DFT results

According to DFT (PBE), the (11-20) surface of MgCdZnO3 [P3m1] (8.4 Å film) has a mean distance to the nearest neighbour of 1.981 Å, a distance between the film's outermost nuclei of 7.299 Å and a shortest distance between two atoms of 1.883 Å. At the DFT (PBEsol) level, niobium disulfide (001) [#136] (slab thickness = 8.2 Å) shows a mean distance to the nearest neighbour of 2.362 Å, a distance between the film's outermost nuclei of 6.871 Å and a shortest distance between two atoms of 2.259 Å.